1. MgCd2Se2S (Cmc21): r2SCAN bulk modulus B_0 54 GPa
2. Y3IrGa3Ge2 (P-62m): r2SCAN bulk modulus B_0 99 GPa
3. Ba2Pt (R-3m): r²SCAN+rVV10 bulk modulus B_0 15 GPa
4. Sc5N4 (R-3m): r2SCAN bulk modulus B_0 154 GPa
5. Ag2HgSiSe3S (P1): r2SCAN bulk modulus B_0 43 GPa
6. L12 Ni3Ge: r2SCAN bulk modulus B_0 215 GPa
7. aluminium tantalate (AlTaO4) (I41md): r2SCAN bulk modulus B_0 238 GPa
8. Sc2RuIn (P4/mmm): PBEsol bulk modulus B_0 103 GPa
9. GdBiSe3 (R3m): r2SCAN bulk modulus B_0 24 GPa
10. Ca2Zn3Ga (Cm): r2SCAN bulk modulus B_0 53 GPa
11. ZnTi4N3 (P63/mmc): PBEsol bulk modulus B_0 202 GPa
12. Ba3Fe3Ge2NbO14 (P321): r²SCAN+U bulk modulus B_0 88 GPa